DFT results

Crystal & Case & Theory & Remark & Result \\
\hline
β-Si3N4(0001) with 6.0 NH2 and 6.0 NH per nm² & band of the rock of NH2 bonded to Mo (one mode per cell) at the reacting site after the step N-MoCl4* + NH3 → N-MoCl3(NH2)* + HCl (earlier: MoCl5 binds at N-H and loses Cl as HCl; one surface proton had also moved), 1.5 nm² cell & GGA-PBEsol & not checked against measurements; the product may have lower forms & per-cell infrared absorption intensity for light polarized normal to the surface 0.4 km/mol \\
amorphous 2:3:1 indium-gallium-zinc oxide & O atom (neighbours Zn at 2.01 Å (which has 3 O), In at 2.12 Å (5 O), In at 2.15 Å (6 O), In at 2.30 Å (6 O); 2.71 Å from the defect) at an O vacancy (charge 0; the missing O was bonded to 2 In, 1 Ga and 1 Zn; nearest metals Zn at 1.6 Å, Ga at 1.7 Å, In at 2.4 Å, In at 2.6 Å and In at 3.5 Å) & r²SCAN & such values missed their lab check; a learned potential made the glass & ¹⁷O quadrupole coupling constant (C_Q) 2.50 MHz; asymmetry parameter η of the electric field gradient tensor 0.75 \\